Calculated properties

r2SCAN meta-GGA gives KVWO6 (Cc) a density of 4.57 g/cm³, an energy above competing phases of 13 meV/atom and a cohesive energy of 5.81 eV/atom.
r2SCAN+rVV10 predicts that La7Te8 (P4332) has a density of 6.20 g/cm³, an energy above competing phases of 8 meV/atom, a cohesive energy of 5.16 eV/atom and a states at Fermi level of 0.48 per eV per atom.
r2SCAN meta-GGA gives LiAg2Sb (Pmmn) a density of 7.62 g/cm³, a cohesive energy of 2.71 eV/atom and a states at Fermi level of 0.059 per eV per atom.
r2SCAN+rVV10 predicts that Mg2CdZnTe4 (Cm, No. 8) has a density of 4.74 g/cm³, an energy above competing phases of 12 meV/atom and a cohesive energy of 2.85 eV/atom.
r2SCAN+rVV10 gives Li2C2 (Immm) a density of 1.36 g/cm³, an energy above competing phases of 20 meV/atom and a cohesive energy of 4.73 eV/atom. In the lab, it shows a density of 1.3 g/cm³ (orthorhombic).
r2SCAN meta-GGA gives LiGa2SnSb (P-4m2, No. 115) a density of 5.24 g/cm³, an energy above competing phases of 23 meV/atom, a cohesive energy of 2.87 eV/atom and a states at Fermi level of 0.02 per eV per atom.
rev-vdW-DF2 predicts that HfSe3 (P21/m) has a density of 7.36 g/cm³, an energy above competing phases of -23 meV/atom and a states at Fermi level of 0.09 per eV per atom.
r2SCAN+rVV10 gives AsP (R3m, No. 160) a density of 3.24 g/cm³, an energy above competing phases of 100 meV/atom and a cohesive energy of 3.20 eV/atom.
r2SCAN+rVV10 predicts that CaGd2ThAs4 (P2/m, No. 10) has a density of 7.04 g/cm³, an energy above competing phases of 20 meV/atom, a cohesive energy of 5.33 eV/atom and a states at Fermi level of 0.06 per eV per atom.
r2SCAN+rVV10 predicts that InAl2Sb3 (Imm2, No. 44) has a density of 4.79 g/cm³, an energy above competing phases of 2 meV/atom and a cohesive energy of 3.31 eV/atom.
r2SCAN meta-GGA predicts that Rh13Al2 (P-1, No. 2) has a density of 11.24 g/cm³, an energy above competing phases of 53 meV/atom, a cohesive energy of 5.45 eV/atom and a states at Fermi level of 1.00 per eV per atom.
r2SCAN meta-GGA predicts that Zr5BC4 (I4/m) has a density of 6.40 g/cm³, an energy above competing phases of 111 meV/atom, a cohesive energy of 7.40 eV/atom and a states at Fermi level of 0.22 per eV per atom.
r2SCAN meta-GGA predicts that K2GeH2 (P-1, No. 2) has a density of 1.60 g/cm³, an energy above competing phases of 127 meV/atom, a cohesive energy of 2.18 eV/atom and a states at Fermi level of 0.17 per eV per atom.
r2SCAN meta-GGA predicts that Zr4O5N2 (I4cm) has a density of 5.97 g/cm³, an energy above competing phases of 1 meV/atom and a cohesive energy of 7.36 eV/atom.
r2SCAN meta-GGA gives Na3MgP (P4/nmm, No. 129) a density of 1.48 g/cm³, an energy above competing phases of 17 meV/atom, a cohesive energy of 2.11 eV/atom and a states at Fermi level of 0.19 per eV per atom.
r2SCAN meta-GGA gives SrS2O6 (R-3) a density of 3.40 g/cm³, an energy above competing phases of 154 meV/atom and a cohesive energy of 4.57 eV/atom.
r2SCAN meta-GGA predicts that HfIr (Cmcm, No. 63) has a density of 17.33 g/cm³, a cohesive energy of 7.74 eV/atom and a states at Fermi level of 0.507 per eV per atom.
r2SCAN meta-GGA gives ScNbN2 (I41/amd) a density of 6.34 g/cm³, an energy above competing phases of 146 meV/atom, a cohesive energy of 6.74 eV/atom and a states at Fermi level of 0.25 per eV per atom.
r2SCAN meta-GGA predicts that Hf4Al4C7 (P-3m1, No. 164) has a density of 8.37 g/cm³, an energy above competing phases of 20 meV/atom, a cohesive energy of 6.89 eV/atom and a states at Fermi level of 0.13 per eV per atom.
r2SCAN meta-GGA predicts that LiTi2N3 (C2/m, No. 12) has a density of 4.29 g/cm³, an energy above competing phases of 18 meV/atom, a cohesive energy of 5.82 eV/atom and a states at Fermi level of 0.01 per eV per atom.
r2SCAN meta-GGA predicts that Cs8Sb (I4/m) has a density of 2.17 g/cm³, an energy above competing phases of 72 meV/atom, a cohesive energy of 1.05 eV/atom and a states at Fermi level of 0.71 per eV per atom.
r2SCAN+U gives LaCrTeO6 (P-31c, No. 163) a density of 5.70 g/cm³ and an energy above competing phases of -32 meV/atom.
r2SCAN meta-GGA gives Ti5O (Immm, No. 71) a density of 4.75 g/cm³, an energy above competing phases of 95 meV/atom, a cohesive energy of 5.31 eV/atom and a states at Fermi level of 0.75 per eV per atom.
r2SCAN+rVV10 gives HgTe6 (C2, No. 5) a density of 6.86 g/cm³, an energy above competing phases of 3 meV/atom and a cohesive energy of 2.27 eV/atom.
r2SCAN meta-GGA gives MgZn2As2 (P-3m1) a density of 5.34 g/cm³, an energy above competing phases of -20 meV/atom and a cohesive energy of 2.50 eV/atom.
r2SCAN+rVV10 predicts that Zr6MoTe2 (P-62m) has a density of 7.59 g/cm³, an energy above competing phases of 42 meV/atom, a cohesive energy of 5.68 eV/atom and a states at Fermi level of 0.85 per eV per atom.
r2SCAN meta-GGA predicts that ScZrNbMoC4 (P3m1) has a density of 6.67 g/cm³, a cohesive energy of 7.15 eV/atom and a states at Fermi level of 0.235 per eV per atom.
r2SCAN+rVV10 predicts that CaY7Bi2Se6 (Fm-3m, No. 225) has a density of 6.22 g/cm³, an energy above competing phases of 56 meV/atom, a cohesive energy of 5.17 eV/atom and a states at Fermi level of 0.35 per eV per atom.
r2SCAN meta-GGA gives Lu2GaSi (Amm2, No. 38) a density of 8.89 g/cm³, an energy above competing phases of -19 meV/atom, a cohesive energy of 4.83 eV/atom and a states at Fermi level of 0.51 per eV per atom.
rev-vdW-DF2 gives BiTe2 (P-3m1) a density of 7.63 g/cm³, an energy above competing phases of 91 meV/atom and a states at Fermi level of 0.72 per eV per atom.
r2SCAN meta-GGA predicts that MgHgAs8 (C2221) has a density of 5.64 g/cm³, an energy above competing phases of 38 meV/atom and a cohesive energy of 2.63 eV/atom.
r2SCAN+rVV10 predicts that MgGa2As2Te2S2 (P-3m1, No. 164) has a density of 4.64 g/cm³, an energy above competing phases of 43 meV/atom, a cohesive energy of 3.43 eV/atom and a states at Fermi level of 0.02 per eV per atom.